Calculated properties

Calculations on a single Mg adatom on bare GaN(10-10) with transition-state theory on r2SCAN+rVV10 (remark: this method missed its lab check on barriers; a lower site may have been missed; the adatom is metastable, as it's lower once it enters or rearranges the surface; the prefactor is assumed, and may be tenfold off) yield a site-to-site jump frequency per path along the second-easiest direction at 25 °C of 1.3e-08 s⁻¹, a site-to-site jump frequency per path along the second-easiest direction at 100 °C of 0.00024 s⁻¹, a site-to-site jump frequency per path along the second-easiest direction at 250 °C of 18 s⁻¹ and a site-to-site jump frequency per path along the second-easiest direction at 400 °C of 9800 s⁻¹.